Simulation summary

1. ScAuZn11 (C2/m): r2SCAN field gradient Vzz (Au) -5.54 ×10²¹ V/m², field gradient's asymmetry (Au) 0.93
2. Cu₉Au₂Ge (P4/mmm): r2SCAN field gradient Vzz (Au) 2.28 ×10²¹ V/m², field gradient's asymmetry (Au) 0.00, quadrupole coupling size (Au) 30.1 MHz, highest NQR line (Au) 15.1 MHz
3. BaAu₂Sn₂ (I4/mmm): r2SCAN field gradient Vzz (Au) -4.88 ×10²¹ V/m², field gradient's asymmetry (Au) 0.00
4. AgAuF4 (C2/c): r2SCAN+rVV10 field gradient Vzz (Au) -18.8 ×10²¹ V/m², field gradient's asymmetry (Au) 0.48, quadrupole coupling size (Au) 249 MHz, highest NQR line (Au) 129 MHz
5. ScPt₂Zn (Pmmn): r2SCAN field gradient Vzz (Pt) -13.2 ×10²¹ V/m², field gradient's asymmetry (Pt) 0.40
6. La₂Ni₃AuSn₄ (P4̄m2): r2SCAN field gradient Vzz (Au) -6.36 ×10²¹ V/m², field gradient's asymmetry (Au) 0.00
7. La₂IrGa₃ (Cm): r2SCAN field gradient Vzz (Ir) -9.15 ×10²¹ V/m², field gradient's asymmetry (Ir) 0.38, quadrupole coupling size (Ir) 181 MHz, highest NQR line (Ir) 92.5 MHz
8. LaMg₂PtAu (I4mm): r2SCAN field gradient Vzz (Pt) -22.6 ×10²¹ V/m², field gradient's asymmetry (Pt) 0.00, field gradient Vzz (Au) -24.2 ×10²¹ V/m², field gradient's asymmetry (Au) 0.00